r²SCAN on HSE06 geometries gives a cadmium-on-gallium substitution neighboring an indium-on-gallium substitution in wurtzite gallium mononitride (space group P6$_3$mc, no. 186) (charge 0, spin 1/2, about Cs symmetry, nucleus: Ga with 4 N at 1.94 to 1.95 Å, 4.36 Å from the atom with the most spin, mean of 2 alike) a ⁶⁹Ga quadrupolar coupling constant C$_Q$ of 2.43 MHz and a Voronoi atomic spin population ρ of 0.000 electrons. r²SCAN on HSE06 geometries gives a rhenium-on-gallium substitution in beta-gallium sesquioxide (charge +3, spin 1/2, on the Ga site with 6 O at a mean 2.00 Å, about Cs symmetry, nucleus: Ga with 4 O at 1.81 to 1.94 Å, 3.53 Å from the atom with the most spin, mean of 2 alike) a ⁶⁹Ga quadrupolar coupling constant C$_Q$ of 31.0 MHz and a Voronoi atomic spin population ρ of 0.002 electrons.